Calculated properties

Calculations on a shorted FeCAP made of (001)-oriented Pca21 Hf0.5Zr0.5O2 and (100)-oriented, oxygen-terminated IrO2 electrodes (8 cation planes thick, ordered alloy, rutile IrO2 strained to fit the film, abrupt single-domain model, polarization counted from cubic fluorite, with 1/2 O removed and 1/2 F added for each outermost cation at its top interface, polarized toward the top interface) with PBEsol on r2SCAN+rVV10 geometries (remark: not checked against measurements; an electrode reconstructed; the film became distorted at an interface; the reference film became distorted at an interface; includes any change in the interface's reconstruction) yield an energy change from the stoichiometric interface (relative to O2 and F2 at 0 K, uncorrected) of -0.65 eV per O replaced.
Calculations on a shorted capacitor of polar (Pca21) ZrO2 (001) between Mo(110) electrodes (8 cation planes thick, bcc Mo strained to fit the film, abrupt single-domain model, polarization counted from cubic fluorite, with 1/2 O removed and 1/2 F added for each outermost cation at its top interface, polarized toward the top interface) with PBEsol with a finer k-mesh on r2SCAN+rVV10 geometries (remark: not checked against measurements; includes any change in the interface's reconstruction) yield an energy change from the stoichiometric interface (relative to O2 and F2 at 0 K, uncorrected) of 0.25 eV per O replaced.
With r2SCAN+rVV10, we obtain for a shorted FeCAP made of (001)-oriented Pca21 HfO2 and (111)-oriented, titanium-terminated TiN electrodes (8 cation planes thick, rock-salt TiN strained to fit the film, abrupt single-domain model, polarization counted from cubic fluorite, with 1/2 O removed and 1/2 N added for each outermost cation at its top interface, polarized toward the top interface) (remark: not checked against measurements; includes any change in the interface's reconstruction) an energy change from the stoichiometric interface (relative to O2 and N2 at 0 K, uncorrected) of 1.78 eV per O replaced.